Simulation summary

We ran revPBE+D3(BJ) on MgZnO$_2$ in P3m1 and found that its E$_f$ is -2.0 eV atom⁻¹. We ran WC on Si$_2$N$_2$O in Cmc2$_1$ ((001) in-plane biaxial strain of +3%) (remark: doubtful: it includes the strain energy of another functional's geometry) and found that its strain energy per atom is 25.65 meV/atom. When InTe in Fm$\bar{3}$m (4.5 GPa) is calculated with PBE+D3 (remark: without LO-TO splitting), the maximum zone-center phonon frequency (no LO-TO splitting) is 106 cm-1. We ran DFT (PBE) on In$_2$PbP$_2$ in Cmcm (uniaxial strain ∥ [100]: +1.6%, transverse dimensions constant) and found that its strain energy per atom is 2.383 meV/atom and its uniaxial stress (tension positive) is 1.713 GPa. We ran DFT (PBEsol) on NbWV$_2$O$_8$ in Cmm2 ((100) in-plane biaxial strain of +2.4%) and found that its volume is 11 A^3/atom. We ran r2SCAN meta-GGA on K$_2$CuSb in Cmcm ((001) in-plane biaxial strain of +1%) and found that its direction-averaged hole mass m$_h$ (harmonic mean) is 1.411 m0, its strain energy per atom is 0.638 meV/atom and its direction-averaged in-plane stress σ$_{ip}$ (positive for tension) is 0.349 GPa. When Ge2VSbS5 in P3m1 is calculated with PET-OMat-S (machine-learned potential) (remark: doubtful: it includes the strain energy of another functional's geometry), the E$_f$ is -0.3 eV atom⁻¹. When ZnIn$_2$SiO$_6$ in I4/m is calculated with MACE-MPA-0 (machine-learned potential), the volume is 11 A^3/atom. When K$_2$BiAsSnS$_6$ in P3 ((0001) in-plane biaxial strain of +2%) is calculated with r2SCAN meta-GGA, the CBM effective mass is 0.66 m0. When KSnO$_3$ in P4mm is calculated with DFT-LDA, the DOS near E$_F$ (about ±0.2 eV) is 0.988 states/eV per atom. When InAlPAs in R3m (+3% biaxial strain in the (0001) plane) is calculated with r2SCAN meta-GGA (remark: without LO-TO splitting), the maximum zone-center phonon frequency (no LO-TO splitting) is 359 cm-1. When GeSiO$_4$ in Cmmm ((001) in-plane biaxial strain of +2%) is calculated with PET-OMat-S (machine-learned potential), the lowest zone-centre optic mode frequency (negative when imaginary) is 205.5 cm-1.